Computed values

Q: What does SCAN give for zinc-blende HgS (uniaxial [001] strain of -1%)?
A: The strain energy is 0.181 meV per atom and the uniaxial stress (tension positive) is -0.191 GPa.

Q: What does r²SCAN give for TiO2-II in Pbcn (+3.6% shear strain between [001] and [100])?
A: The strain energy is 5.433 meV per atom and the τ_shear is 4.723 GPa.

Q: What does PET-OMAD-S (machine-learned potential) give for Ca1 Hf1 Na2 Te4 in P2/m (under biaxial strain of -2.4% in the (001) plane)?
A: The strain energy is 6.644 meV per atom and the average in-plane stress (tensile positive) is -1.500 GPa.

Q: What does SevenNet-0+D3(BJ) (machine-learned potential) give for zinc-blende BeS in F-43m (under biaxial strain of -0.75% in the (110) plane)?
A: The strain energy is 0.958 meV per atom and the average in-plane stress (tensile positive) is -1.472 GPa.

Task: estimate the r²SCAN result for B1 YN (applied [001]–[110] shear of +1.2%).
Answer: strain energy 0.867 meV per atom and τ_shear 1.579 GPa

Task: estimate the r2SCAN+SOC result for MgHg2ZnSe4 in R3m (+2.4% uniaxial strain along [0001]).
Answer: strain energy 3.227 meV per atom and uniaxial stress (tension positive) 1.637 GPa

Q: What does GGA-PBEsol give for MgHfN2 in R-3m (-0.5% uniaxial strain along [0001])?
A: The strain energy is 0.365 meV per atom and the uniaxial stress (tension positive) is -1.738 GPa.

Task: estimate the rigid-ion Morse (force field) result for Ba2 O8 Sn3 in C2/m (under biaxial strain of +1.5% in the (001) plane).
Answer: strain energy 2.981 meV per atom and average in-plane stress (tensile positive) 1.906 GPa

Task: estimate the SevenNet-l3i5 (machine-learned potential) result for Ca4N2ClI in R-3m (-1.2% biaxial strain in the (11-20) plane).
Answer: strain energy 2.126 meV per atom and average in-plane stress (tensile positive) -1.358 GPa

Q: What does MACE-MPA-0 (machine-learned potential) give for Ge1 Hf1 O4 in Cmmm (under biaxial strain of +2% in the (001) plane)?
A: The strain energy is 8.530 meV per atom and the average in-plane stress (tensile positive) is 5.941 GPa.

Q: What does PET-OMAD-S (machine-learned potential) give for wurtzite BeO (applied [11-20]–[0001] shear of +1.8%)?
A: The strain energy is 0.873 meV per atom and the τ_shear is 2.251 GPa.

Q: What does LDA give for Ca1 O2 in Immm (under biaxial strain of -0.75% in the (100) plane)?
A: The strain energy is 0.758 meV per atom and the average in-plane stress (tensile positive) is -1.358 GPa.

Q: What does PET-MAD-S 1.6+D3(BJ) (machine-learned potential) give for HgZn3S3Te in R3m (+1.6% uniaxial strain along [1-100], other dimensions held)?
A: The strain energy is 1.553 meV per atom and the uniaxial stress (tension positive) is 1.415 GPa.

Task: estimate the Stillinger-Weber (force field) result for wurtzite ZnSe (uniaxial [11-20] strain of +0.5%).
Answer: strain energy 0.132 meV per atom and uniaxial stress (tension positive) 0.379 GPa

Q: What does r²SCAN give for Ba3 O8 V2 in R-3m (uniaxial [1-100] strain of -1.5%)?
A: The strain energy is 0.934 meV per atom and the uniaxial stress (tension positive) is -1.256 GPa.

Q: What does GGA-PBEsol give for rock-salt GaN in Fm-3m (under biaxial strain of -1% in the (111) plane)?
A: The strain energy is 3.476 meV per atom and the average in-plane stress (tensile positive) is -6.027 GPa.